{"formula": "NpCsTe2Cl", "sg": "P21/m, monoclinic", "xc": "r2SCAN+rVV10", "electron effective mass along b [m₀]": 3.3, "electron effective mass at 3° from the c axis [m₀]": 36}
{"formula": "MgPtCuGa", "sg": "F-43m", "xc": "r2SCAN", "C11 [GPa]": 145, "C12 [GPa]": 129, "C44 [GPa]": 72.6}